Calculated properties

Within MACE-MPA-0 (machine-learned potential), SrAg2Al2 [I4/mmm] is found to have a formation energy of -0.25 eV/atom. Within PET-MAD-S 1.6 (machine-learned potential), orthorhombic Cs$_{2}$LiSb [Cmcm, No. 63] is found to have a formation energy of -0.60 eV/atom. tetragonal Ba$_{2}$IrO$_{4}$ [I4/mmm, No. 139] was studied in DFT-PBEsol, where its formation energy equals -1.96 eV/atom. Within r2SCAN+rVV10, CaNiGa2 [Cmcm] is found to have a formation energy of -0.53 eV/atom.